Calculated properties

Lu₂Hf₂O₇ [C2/m] by DFT (PBEsol) → energy of formation -3.55 eV/atom
Pt₂CuAl [Cmmm] by DFT (PBEsol) → energy of formation -0.66 eV/atom
Ti₄InAs₃ [P6₃/mmc] by AM05 (remark: doubtful: it includes the strain energy of another functional's geometry) → energy of formation -0.68 eV/atom
Mg₂Au₂Ga [Fdd2] by DFT (r2SCAN) → energy of formation -0.42 eV/atom
HfMo2N2 [Immm] by RPA@r2SCAN → energy of formation -0.67 eV/atom
YPd₅Te [P4/mmm] by DFT (r2SCAN) → energy of formation -0.65 eV/atom
MgCd₂SnSe₄ [Imm2] by rev-vdW-DF2 → energy of formation -0.36 eV/atom
P2TeSe8 [C2/m] by rVV10 (remark: doubtful: it relaxed to a cell whose proportions differ from the given one's by over 8%) → energy of formation 0.11 eV/atom
InBPAs [R3m] by DFT (PBEsol) → energy of formation 0.01 eV/atom
GeBiS [C2/m] by MACE-MPA-0 (machine-learned potential) (remark: doubtful: it includes the strain energy of another functional's geometry) → energy of formation -0.13 eV/atom
Sn₂ZrSe₄Te₂ [P3̄m1] by DFT-LDA (remark: doubtful: it includes the strain energy of another functional's geometry) → energy of formation -0.58 eV/atom
Ti₄Ir₂Si₃Ge [Amm2] by DFT (r2SCAN) → energy of formation -0.90 eV/atom
Ag₃AsS₄ [Pmn2₁] by TPSS (remark: doubtful: it includes the strain energy of another functional's geometry) → energy of formation -0.01 eV/atom
ZrTiSn₂Se₂ [P4mm] by PET-MAD-S 1.6 (machine-learned potential) → energy of formation -0.77 eV/atom
BaAuBiSe₃ [P2₁/m] by PET-OMat-S (machine-learned potential) → energy of formation -0.82 eV/atom
Li₂HSbS₄ [P1] by DFT (r2SCAN) → energy of formation -0.68 eV/atom